Calculations on a random alloy of Tb₀.₇₅Lu₀.₂₅VO₄ (I4₁/amd, tetragonal) with r²SCAN yield a mean nearest neighbour distances (Lu–O) of 2.34 Å and a mean nearest neighbour distances (Tb–O) of 2.37 Å.
Calculations on a random alloy of Nb₅SeTe₃ (I4/m, tetragonal) with r²SCAN yield a mean nearest neighbour distances (Nb–Se) of 2.71 Å and a mean nearest neighbour distances (Nb–Te) of 2.86 Å.
With r2SCAN+U, we obtain for a random alloy of MnCaSiO₄ (Pnma, orthorhombic) a mean nearest neighbour distances (Mn–O) of 2.25 Å and a mean nearest neighbour distances (Ca–O) of 2.34 Å.
With r²SCAN, we obtain for a random alloy of YCo₀.₅Ge₀.₅ (Cmcm, orthorhombic) a mean nearest neighbour distances (Ge–Ge) of 2.59 Å, a mean nearest neighbour distances (Ge–Co) of 2.53 Å and a mean nearest neighbour distances (Co–Co) of 2.25 Å.
With r2SCAN+rVV10, we obtain for a random alloy of Ca₀.₅₁₄Pb₀.₄₈₆Te (Fm3̄m, cubic) a mean nearest neighbour distances (Pb–Te) of 3.24 Å and a mean nearest neighbour distances (Ca–Te) of 3.19 Å.
Calculations on a random alloy of Ni₀.₀₃₃Y₀.₉₆₇N (Fm3̄m, cubic) with r²SCAN yield a mean nearest neighbour distances (Y–N) of 2.44 Å and a mean nearest neighbour distances (Ni–N) of 2.47 Å.
With r2SCAN+rVV10, we obtain for a random alloy of BaAgP₀.₅Bi₀.₅ (P6₃/mmc, hexagonal) a mean nearest neighbour distances (Ag–Bi) of 2.86 Å and a mean nearest neighbour distances (Ag–P) of 2.60 Å.
Calculations on a random alloy of V3Ge0.25Ga0.75 (Pm-3n) with r²SCAN yield a mean nearest neighbour distances (V–Ge) of 2.68 Å and a mean nearest neighbour distances (V–Ga) of 2.69 Å.
With r²SCAN, we obtain for a random alloy of Al₃FeC₃ (R3̄m, rhombohedral) a mean nearest neighbour distances (Al–C) of 2.05 Å and a mean nearest neighbour distances (Fe–C) of 2.06 Å.
With r²SCAN, we obtain for a random alloy of Zr₂Co₀.₂₅Ir₀.₇₅ (I4/mcm, tetragonal) a mean nearest neighbour distances (Zr–Co) of 2.75 Å, a mean nearest neighbour distances (Zr–Ir) of 2.80 Å, a mean nearest neighbour distances (Co–Co) of 2.79 Å, a mean nearest neighbour distances (Co–Ir) of 2.83 Å and a mean nearest neighbour distances (Ir–Ir) of 2.89 Å.
Calculations on a random alloy of YP₀.₅Cr₀.₅O₄ (I4₁22, tetragonal) with r2SCAN+U yield a mean nearest neighbour distances (Cr–O) of 1.69 Å and a mean nearest neighbour distances (P–O) of 1.54 Å.
Calculations on a random alloy of ScAs₀.₂₆₇Sb₀.₇₃₃ (Fm3̄m, cubic) with r2SCAN+rVV10 yield a mean nearest neighbour distances (Sc–Sb) of 2.91 Å and a mean nearest neighbour distances (Sc–As) of 2.80 Å.
Calculations on a random alloy of ZnSiP₁.₂₅As₀.₇₅ (I4̄2d, tetragonal) with r²SCAN yield a mean nearest neighbour distances (Zn–As) of 2.43 Å, a mean nearest neighbour distances (Zn–P) of 2.37 Å, a mean nearest neighbour distances (Si–As) of 2.35 Å and a mean nearest neighbour distances (Si–P) of 2.27 Å.
With r²SCAN, we obtain for a random alloy of IrRhP (Fm3̄m, cubic) a mean nearest neighbour distances (Ir–P) of 2.39 Å and a mean nearest neighbour distances (Rh–P) of 2.40 Å.
With r2SCAN+U, we obtain for a random alloy of YV₀.₂₅Ti₀.₇₅O₃ (Pnma, orthorhombic) a mean nearest neighbour distances (Ti–O) of 2.03 Å and a mean nearest neighbour distances (V–O) of 2.10 Å.
Calculations on a random alloy of B₀.₂₅Al₀.₇₅N (P6₃mc, hexagonal) with r²SCAN yield a mean nearest neighbour distances (Al–N) of 1.88 Å and a mean nearest neighbour distances (B–N) of 1.68 Å.
With r2SCAN+U, we obtain for a random alloy of LuCr₀.₂₅V₀.₇₅O₃ (Pnma, orthorhombic) a mean nearest neighbour distances (V–O) of 2.01 Å and a mean nearest neighbour distances (Cr–O) of 2.00 Å.
With r²SCAN, we obtain for a random alloy of Y₀.₈₇₅La₀.₁₂₅VO₄ (I4₁/amd, tetragonal) a mean nearest neighbour distances (La–O) of 2.47 Å and a mean nearest neighbour distances (Y–O) of 2.38 Å.
With r2SCAN+U, we obtain for a random alloy of LaSc₀.₇₅Ti₀.₂₅O₃ (Pnma, orthorhombic) a mean nearest neighbour distances (Ti–O) of 2.06 Å and a mean nearest neighbour distances (Sc–O) of 2.10 Å.
Calculations on a random alloy of Ba₂Y₀.₂₅Tm₀.₇₅RuO₆ (Fm3̄m, cubic) with r²SCAN yield a mean nearest neighbour distances (Y–O) of 2.21 Å and a mean nearest neighbour distances (Tm–O) of 2.19 Å.
With r2SCAN+rVV10, we obtain for a random alloy of CdTe0.486S0.514 (F-43m) a mean nearest neighbour distances (Cd–Te) of 2.80 Å and a mean nearest neighbour distances (Cd–S) of 2.56 Å.
Calculations on a random alloy of CuB0.5Fe0.5S2 (I-42d) with r²SCAN yield a mean nearest neighbour distances (B–S) of 1.97 Å and a mean nearest neighbour distances (Fe–S) of 2.24 Å.
Calculations on a random alloy of Al1.875Lu0.125O3 (R-3c) with r²SCAN yield a mean nearest neighbour distances (Al–O) of 1.92 Å and a mean nearest neighbour distances (Lu–O) of 2.16 Å.
Calculations on a random alloy of Zr₀.₈₇₅Hf₀.₁₂₅SiO₄ (I4₁/amd, tetragonal) with r²SCAN yield a mean nearest neighbour distances (Hf–O) of 2.19 Å and a mean nearest neighbour distances (Zr–O) of 2.21 Å.
With r2SCAN+rVV10, we obtain for a random alloy of Pt₀.₁₄₃Sn₀.₈₅₇Se₂ (P3̄m1, trigonal) a mean nearest neighbour distances (Sn–Se) of 2.71 Å and a mean nearest neighbour distances (Pt–Se) of 2.52 Å.
With r²SCAN, we obtain for a random alloy of Cu2Si0.75Ge0.25Se3 (Cc) a mean nearest neighbour distances (Si–Se) of 2.33 Å and a mean nearest neighbour distances (Ge–Se) of 2.43 Å.
Calculations on a random alloy of LuRh₀.₅V₀.₅O₃ (Pnma, orthorhombic) with r2SCAN+U yield a mean nearest neighbour distances (V–O) of 2.01 Å and a mean nearest neighbour distances (Rh–O) of 2.05 Å.
Calculations on a random alloy of Ni₃Si₀.₅Sn₀.₅ (Pm3̄m, cubic) with r²SCAN yield a mean nearest neighbour distances (Ni–Si) of 2.48 Å and a mean nearest neighbour distances (Ni–Sn) of 2.59 Å.
With r²SCAN, we obtain for a random alloy of V₀.₂₅Hf₀.₇₅N (Fm3̄m, cubic) a mean nearest neighbour distances (Hf–N) of 2.24 Å and a mean nearest neighbour distances (V–N) of 2.23 Å.
Calculations on a random alloy of Ti₂GaC₀.₂₅N₀.₇₅ (P6₃/mmc, hexagonal) with r²SCAN yield a mean nearest neighbour distances (Ti–C) of 2.10 Å and a mean nearest neighbour distances (Ti–N) of 2.08 Å.
Calculations on a random alloy of Mn₀.₃₇₅In₀.₆₂₅N (P6₃mc, hexagonal) with r²SCAN yield a mean nearest neighbour distances (In–N) of 2.16 Å and a mean nearest neighbour distances (Mn–N) of 1.98 Å.
With r2SCAN+rVV10, we obtain for a random alloy of Pb₀.₂₅Ge₀.₇₅Se (Pnma, orthorhombic) a mean nearest neighbour distances (Ge–Se) of 2.56 Å and a mean nearest neighbour distances (Pb–Se) of 2.87 Å.